Formula	Space group	Functional	Result
tetragonal Ca2SnGeP4	I-4	r²SCAN	density 3.291 g/cm³; mean distance to the nearest neighbour 2.479 Å; lattice constant a 6.758 Å; lattice constant c 8.737 Å; mean distance from the Ca site to its 4 nearest neighbours 2.885 Å
tetragonal LiBiOSe	P4/nmm	r2SCAN+D3(BJ)	density 7.414 g/cm³; mean distance to the nearest neighbour 2.421 Å; lattice constant a 3.954 Å; lattice constant c 8.907 Å; mean distance from the Li site to its 8 nearest neighbours 2.655 Å
trigonal Ti3TaAl2C2	P3m1	r²SCAN	density 6.000 g/cm³; mean distance to the nearest neighbour 2.304 Å; lattice constant a 3.052 Å; lattice constant c 13.81 Å; mean distance from the Al site to its 12 nearest neighbours 2.963 Å
cubic BaCa	Fd-3m	r²SCAN	density 2.835 g/cm³; mean distance to the nearest neighbour 4.071 Å; lattice constant a 9.403 Å; mean distance from the Ca site to its 8 nearest neighbours 4.071 Å
Zn5SeTe4	I-4m2	r²SCAN	density 5.564 g/cm³; mean distance to the nearest neighbour 2.598 Å; lattice constant a 4.269 Å; lattice constant c 30.02 Å; mean distance from the Zn site to its 4 nearest neighbours 2.610 Å
hexagonal Ti6PdSn2	P-62m	r²SCAN	density 6.458 g/cm³; mean distance to the nearest neighbour 2.717 Å; lattice constant a 7.575 Å; lattice constant c 3.265 Å; mean distance from the Pd site to its 6 nearest neighbours 2.553 Å
rhombohedral LaTlS2	R3m	HSE	density 5.689 g/cm³; mean distance to the nearest neighbour 2.965 Å; lattice constant a 4.259 Å; lattice constant c 22.71 Å; mean distance from the Tl site to its 7 nearest neighbours 3.420 Å
orthorhombic TaNbV2Al2	Imm2	r²SCAN	density 7.688 g/cm³; mean distance to the nearest neighbour 2.652 Å; mean distance from Ta to its 16 nearest neighbours 3.014 Å; mean distance from Nb to its 16 nearest neighbours 3.014 Å